Computed values

compound; symmetry; case; method; DOS near E_F (about ±0.2 eV) [states/eV per atom]; spin polarisation near the Fermi level [%]; largest local spin magnetic moment μ_spin [Bohr magnetons]
Sr2CuCoO6; P4/mmm; +2% uniaxial strain along [100]; DFT (PBE); 0.600; -59.82; 1.901